Computed values

formula & space group & measured & functional & result \\
\hline
La2(CN2)NCl & Cmmm & - & r2SCAN+rVV10 & magnetic moment 0.00 μB/atom \\
rhombohedral Ca5Al9 & R-3m, no. 166 & - & r²SCAN & product of λ and the phonons' mean square energy in r2SCAN 225 meV²; logarithmic mean energy of the phonons that couple in r2SCAN 23.0 meV \\
orthorhombic InSCl & Pmmn, no. 59 & - & r2SCAN+rVV10, at 300 K with vibrations & volume at 300 K with vibrations by r2SCAN 24.25 Å³ per atom \\
LiZnGaSe3 & Cm & - & r2SCAN+rVV10 & magnetic moment 0.00 μB/atom \\
triclinic HgIn6Te4 & P-1, no. 2 & - & r2SCAN+rVV10 & density 6.95 g/cm³; energy above competing phases 98 meV/atom; cohesive energy 2.65 eV/atom; states at Fermi level 0.31 per eV per atom \\
trigonal barium cadmium niobate & P-3c1, no. 165 & - & r²SCAN & magnetic moment 0.00 μB/atom \\
cubic vanadium & Im-3m, no. 229 & shear modulus = 48 GPa (bcc), Young's modulus = 136 GPa & r2SCAN+rVV10 & shear modulus 31 GPa; Young's modulus 89 GPa \\
cubic double perovskite strontium aluminum niobate & - & - & HSE06 & lattice thermal conductivity along a at 300 K by the Boltzmann equation in HSE06 8.68 W/(m K); lattice thermal conductivity along b at 300 K by the Boltzmann equation in HSE06 8.68 W/(m K); lattice thermal conductivity along c at 300 K by the Boltzmann equation in HSE06 8.68 W/(m K); free path beyond which half of the heat is carried at 300 K by the Boltzmann equation in HSE06 6.5 nm; mean lattice thermal conductivity with one isotope of each element at 300 K by the Boltzmann equation in HSE06 8.71 W/(m K); share of the heat-carrying phonons' scattering that is by four-phonon collisions at 300 K by the Boltzmann equation in HSE06 18.1 % \\